DFT results

At the r²SCAN on HSE06 geometries level, an interstitial Ti atom in diamond-cubic Ge (at the measured lattice, charge +2, spin 1, about C3v symmetry, nucleus: Ge with 4 Ge at 2.43 to 2.52 Å and 1 Ti at 2.61 Å, 2.61 Å from the atom with the most spin) (remark: a mean over unlike nuclei or directions; the isotropic part lacks core polarization) shows a ⁷³Ge Fermi contact hyperfine interaction of 1.79 MHz and a ⁷³Ge anisotropic hf coupling A_aniso (A∥ = A_iso + 2A_aniso) of 0.48 MHz.
At the HISS level, interstitial H near the interface of HfO2/SiO2 on Si0.75Ge0.25(001) strained to Si (1.4 Å into the amorphous SiO2 from interface 1, the upper (001) face of Si0.75Ge0.25 against SiO2, bonded to 2 Si at charge +1, bonded to 1 Si at charge -1) (remark: one site in one model; its rebonding leaves an atom further out short of a bond; its depth differs with its charge; the same calculation in HSE06 missed its lab check) shows a thermodynamic charge transition level ε(+1/0) referenced to the Si0.75Ge0.25 valence band maximum of 0.48 eV.
At the LDA on r²SCAN+rVV10 geometries level, an MFM capacitor at V = 0 (film: Pca21 HfO2 (001), both electrodes: W (110)) (8 cation planes thick, bcc W strained to fit the film, abrupt single-domain model, polarization counted from cubic fluorite, with 1/2 O removed for each outermost cation at its top interface) (remark: not checked against measurements; such voltages were far off in lab checks, mostly with the wrong sign) shows a top-minus-bottom electron barrier asymmetry at D = 0, expressed as a voltage of -0.35 V.
At the HSE06 hybrid DFT level, interstitial O near the interface of amorphous Al2O3 on amorphous InGaZn4O7 (5.1 Å into the amorphous Al2O3 from interface 1, bonded to 3 Al at charge 0, bonded to 3 Al at charge -2) (remark: one site in one model; the defect moves or rebonds away from this site) shows a total spin magnetic moment (q = -1) of 1 μ_B, a closest-neighbor bond length of the O atom, to Al, charge state -1 of 1.789 Å, a partial charge of the oxygen atom from intrinsic atomic orbitals, charge state -1 of -0.88 e and a Hirshfeld spin population of the most spin-polarized atom, O, charge state -1 of 0.55 μ_B.
According to HISS + transition-state theory with a kT/h prefactor, a Si dangling bond bonded back to two Si atoms and one O atom near the interface between SiO2 and Si(001), model 3 (0.7 Å into the Si from interface 2, total charge 0, reaction: Si-H + H′2 → Si-H′ + HH′) (remark: one path at one site in one model; the products have a lower arrangement; the same calculation in HSE06 missed its lab check) has a log10 of the ZPE-corrected reverse rate constant in s⁻¹ at 125 °C of -5.9 and a log10 of the ZPE-corrected reverse rate constant in s⁻¹ at 400 °C of 2.0.
At the r²SCAN+rVV10 on r²SCAN geometries level, an additional Rh atom in BPSG containing three B and two P atoms for every 14 Si atoms (lowest-energy site per supercell, averaged over supercells) (remark: not checked against measurements; the glass is a bond-switching model; inside a band) shows a charge-state transition level (3+/2+) referenced to the VBM of -0.90 eV.
According to r2SCAN meta-GGA, an O atom (bonded to 1 In and 2 Ga at 1.83 to 2.11 Å) (the lower in coupling of 2 such) in amorphous In-Ga oxide (In:Ga = 1:2) (defect-free, quenched sample 7) (remark: such values missed their lab check; a learned potential made the glass) has a C_Q (e²qQ/h) of ¹⁷O of 4.76 MHz and an EFG asymmetry parameter η of 0.38.
According to HSE06 ΔSCF on r²SCAN+rVV10 geometries, a Cl atom (in AlCl2; bonded to Al, and to Ga of the surface) of reacted AlCl3 (split into AlCl2 (on Ga and O) and Cl (on Ga)) on pristine β-Ga2O3(010) (θ = 0.73 nm⁻²) (remark: its lab check passed, but had no case like this; the surface is metastable, as it has a lower form; other products may be lower) has a Cl 2p3/2 BE (vs. E_vac of the adsorbate-free surface, one-point calibration to experiment) of 205.98 eV.
At the r²SCAN molecular dynamics level, one impact of a neutral 50 eV Ar atom on monoclinic HfO2(-111) after fluorination to a coverage of 18.3 F/nm² (incident at 75° from the normal, on a line that passes 1.62 Å from F 0.6 Å above the top and 1.93 Å from F 1.8 Å above the top, slab at 0 K) (remark: not checked against measurements; one trajectory, not a mean) shows a final count N_broken of broken slab bonds of 0.00.
At the r2SCAN meta-GGA level, a P–F defect pair (P_Ge–F_i) in zincblende Si0.5Ge0.5 (an ordered alloy, charge 0, C3v symmetry, local vibrational mode: the 4th highest of 5, 2-fold degenerate, in a phonon gap) (remark: its lab check passed, but had no case like this) shows a harmonic frequency of 269 1/cm.
At the r2SCAN meta-GGA level, an In atom (bonded to 5 O; 3.76 Å from the defect) at an O vacancy holding one H (charge -1; as H on metal; the missing O was bonded to 2 In and 2 Zn; nearest metals In at 2.0 Å, Zn at 2.0 Å, In at 2.1 Å, Zn at 2.3 Å and Ga at 3.4 Å) in amorphous In-Ga-Zn oxide (In:Ga:Zn = 2:1:2) (remark: not checked against measurements; a learned potential made the glass; it may ionize in a larger cell; metals trap two of the electrons, and in HSE06 such forms are almost never as stable as charge +1; without the cell's charged background, about 0.2 eV higher per unit of positive charge; with the core hole its sign may differ) shows an In 1s XPS binding energy shift (initial-state approximation) referenced to the mean of all In sites in the defect-free film of -0.44 eV and an In 1s binding energy shift in the initial-state approximation, relative to the same atom without the defect of -0.11 eV.
At the HSE06 hybrid DFT level, S on O's site next to S on O's site in wurtzite ZnO (P63mc) (charge +1, spin 1/2, about Cs symmetry, nucleus: Zn with 2 O at 1.89 Å and 2 S at 2.27 Å, 2.27 Å from the atom with the most spin) (remark: this charge is never the stable one; the isotropic part lacks core polarization) shows a principal component of A(⁶⁷Zn) with the smallest absolute value of -15.4 MHz, a ⁶⁷Zn principal hyperfine coupling constant (intermediate in magnitude) of -22.6 MHz and a largest-magnitude principal value of the ⁶⁷Zn hyperfine tensor of -29.6 MHz.
At the LAK on r²SCAN geometries level, a Ga atom (bonded to 4 O; 2.50 Å from the defect) at an O vacancy holding two H (charge +2; as one H on metal and a hydroxyl; the missing O was bonded to 1 In and 2 Ga; nearest metals Ga at 1.8 Å, In at 2.2 Å, Ga at 2.5 Å, Ga at 3.4 Å and Ga at 3.8 Å) in amorphous In-Ga-Zn oxide (In:Ga:Zn = 2:3:1) (remark: such values missed their lab check; a learned potential made the glass) shows a ⁷¹Ga quadrupole coupling C_Q (eQV_zz/h) of 27.2 MHz.
At the GGA-PBEsol level, Si diffusion along the coincidence interface of Ru(0001) with Ti-terminated TiN(111) (16:13 lattice match, 13.9° rotation, strains of 0.3% and 0.3% in TiN) (remark: the same calculation in r2SCAN missed its lab check; an idealized interface) shows a segregation energy relative to the most stable site in bulk Ru (negative = favourable) of -0.63 eV.
According to r²SCAN+rVV10, the band of the C-C stretch of CH2 bonded to C and Si (mixed with the C-C stretch of CH3 bonded to C; rock of CH3 bonded to C; one mode per cell) at the reacting site after the step O-H* + Si(nPr)Cl3 → O-Si(nPr)Cl2* + HCl on α-cristobalite SiO2(101) with 4.9 single silanols per nm² (1.6 nm² cell) (remark: such values missed their lab check in r2SCAN+rVV10; the product may have lower forms) has a harmonic vibrational frequency of 912 1/cm and a harmonic wavenumber after deuteration (H → D) of 723 1/cm.
At the HSE06 hybrid DFT level, Ge on Si's site next to Pt on Si's site in diamond cubic Si (Fd-3m) (net spin 1 μB at charge +1 and 0 μB at charge 0) (remark: the spin is unsure; the pair isn't bound at some charges; such values missed their lab check) shows a spectral width of the emission at T = 0 K (h⁺ capture, initial q = 0) of 0.10 eV.